Computed values

Li$_{2}$Mg$_{2}$Si$_{4}$O$_{11}$ (space group P$\bar{1}$); r²SCAN; elastic constant (C24): 3.2 GPa; elastic constant (C25): -1.9 GPa; elastic constant (C26): -1.6 GPa; elastic constant (C34): -14.9 GPa; elastic constant (C35): 0.0 GPa; elastic constant (C36): -3.9 GPa
Ba6AsSe3S2 (space group C2/m); r2SCAN+rVV10; elastic constant (C11): 69.3 GPa; elastic constant (C12): 22.5 GPa; elastic constant (C13): 30.4 GPa; elastic constant (C22): 69.9 GPa; elastic constant (C23): 30.0 GPa; elastic constant (C33): 60.5 GPa
Rb$_{6}$InP$_{3}$S$_{14}$ (space group C2/c); r2SCAN+rVV10; elastic constant (C11): 32.2 GPa; elastic constant (C12): 11.6 GPa; elastic constant (C13): 14.3 GPa; elastic constant (C22): 31.0 GPa; elastic constant (C23): 11.7 GPa; elastic constant (C33): 32.9 GPa
NiSi$_{3}$P$_{2}$ (space group P1); r²SCAN; elastic constant (C44): 88.5 GPa; elastic constant (C55): 121 GPa; elastic constant (C66): 109 GPa; elastic constant (C14): 7.3 GPa; elastic constant (C15): 4.6 GPa; elastic constant (C16): -13.6 GPa